Calculated properties

clean TiN(100), surface Ti atom (bonded to 5 N, and to 2 C of the adsorbate; 0.1 Å below the adsorbate-free surface's top heavy atom) beside intact adsorbed benzaldehyde, coverage 0.86 per nm² by r2SCAN+rVV10 → shortest bond length Ti-N 2.08 Å, longest bond length Ti-N 2.16 Å, shortest bond length Ti-C (to the adsorbate) 2.54 Å, longest bond length Ti-C (to the adsorbate) 2.60 Å